| formula | symmetry | system | method | remark | result |
|---|---|---|---|---|---|
| first intermediate in the aqueous cleavage of the Ge-H bond of GeH(GeH3)2-H (a cluster model of germanium) by OH⁻ | - | 2 further explicit waters, etchant at 1 mol/L, associative path; at this point: adduct | B3LYP-D4/C-PCM | - | Ge-H bond distance (bond to the leaving group) 1.540 angstrom; new Ge–O bond length 1.949 angstrom; angle between the newly formed bond and the leaving-group bond 98 ° |
| amorphous In-Zn oxide (In:Zn = 1:3) | - | In atom (neighbours O at 2.09, 2.09, 2.18, 2.20 and 2.22 Å; nearest metal Zn at 2.96 Å; 4.6 Å from the defect) at interstitial H (charge 0; as H on metal; nearest metals Zn at 1.6 Å, Zn at 1.7 Å, Zn at 2.8 Å, In at 2.9 Å and Zn at 3.4 Å) | DFT (r2SCAN) | a learned potential made the glass; the structure isn't a minimum in HSE06; this form is never the stable one in HSE06 | s-projected atomic spin population (PAW sphere) -0.001 electrons; l = 1 projected spin population in the atom's PAW augmentation sphere -0.001 electrons; local d spin magnetization in the PAW sphere 0.000 electrons |
| the gas-phase silylation NbCl5 + Si2H6 → Nb(SiH3)Cl4 + SiH3Cl | - | - | r²SCAN-D4 on a saddle from the learned potential OrbMol-v2 | not checked against measurements; DFT didn't confirm this saddle | electronic energy of the singlet transition state relative to the separated reactants 109.6 kJ/mol |
| intermediate in the aqueous cleavage of the Si-Si bond of SiH(GeH3)2-SiH3 (a cluster model of SiGe) by water | - | 3 further explicit waters, in pure water, direct path with no adduct; at this point: with the bond broken and a new group on the center | B3LYP-D4/C-PCM | - | interatomic distance r(Si-Si) for the bond to the departing group 4.047 angstrom; new Si–O bond length 1.678 angstrom; angle between the newly formed bond and the leaving-group bond 48 ° |
| CoSi2 | Fm-3m, #225 | V_Co-V_Si divacancy | RPBE | the same calculation in r2SCAN missed its lab check on diffusion in compounds | E_f,eff (300 °C, stoichiometric composition) 2.66 eV |
| an extra Al atom in amorphous W2C | - | relaxed from the largest voids, mean over sites | DFT (r2SCAN) | a learned potential made the glass | Bader effective charge of Al at the easiest hop's saddle, positive for electron loss 2.07 e; Bader volume of Al at the saddle point of the lowest-barrier hop 5.2 Å³; magnetic moment on Al at the transition state for the lowest-energy-barrier hop 0.0 Bohr magnetons; NN distance of Al (saddle point, lowest-barrier hop) 1.98 angstrom |
| beta-Si3N4 | P63/m | interstitial O next to interstitial O, charge -2, C1 symmetry, local vibrational mode: the only one found about its light atoms, an asymmetric N-N-Si stretch | RPBE at r²SCAN's lattice | the defect has a further local mode, which wasn't calculated; may lie within the host's longitudinal optical band | harmonic vibrational wavenumber 1143 cm-1 |
| elementary step Ta(HCl)(NH)Cl2(ad) → Ta(NH)Cl2(ad) + HCl(ad) on ε-TaN(10-11) terminated by N atoms | - | - | rev-vdW-DF2 | this method missed its lab check; a reactant or product has no intact minimum | energy barrier for the surface reaction from the adsorbed initial state 0.57 eV |
| OH-covered a-InGaZnO4 with 6.9 OH nm⁻² | - | reaction O-Sn(iPr)(NMe2)2* + H2O → O-Sn(iPr)(NMe2)(OH)* + HNMe2 (co-reactant's ligand exchange; following O-H* + Sn(iPr)(NMe2)3 → O-Sn(iPr)(NMe2)2* + HNMe2; the grafted Sn is bonded to two O of the surface), 1.16 nm² cell | r²SCAN+rVV10 | one patch of a glass that a learned potential made | length of the newly formed Sn-O bond in the product 1.99 angstrom |
| Na single atom + V_Se(top) in free-standing 1H-MoSe2 monolayer | - | - | rev-vdW-DF2 on r²SCAN+rVV10 geometries | not checked against measurements | Eb(top→bottom) through the sheet, referenced to the landing site 5.59 eV; through-sheet diffusion barrier from below, starting at the landing site 5.07 eV |
| the reactant complex of the gas-phase insertion SiHCl3 + SiH2 → SiH2ClSiHCl2 | - | singlet | ωB97X-D3(BJ) | - | d(Si–Cl) for the bond broken by the reaction 2.07 angstrom; Si–Cl Mayer BO (bond cleaved in the reaction) 1.02; silicon–silicon distance for the bond formed by the reaction 3.46 angstrom; Si–Si Mayer bond order (bond formed in the reaction) 0.07; d(Si–Cl) for the bond formed by the reaction 2.54 angstrom; Mayer bond index of the Si-Cl bond that the reaction creates 0.37 |
| unsupported orthorhombic TiO2(001) film (α-PbO2 type, Pbcn, 2 cation layers) | - | indexed on a 4.5 × 5.5 × 4.9 Å cell, bare | one-shot HSE06 on r²SCAN+rVV10 orbitals and geometries | not checked against measurements; the film left that phase as it relaxed, and what it became depends on the search; the k-mesh can miss a band edge | ionization energy averaged over both surfaces 7.99 eV |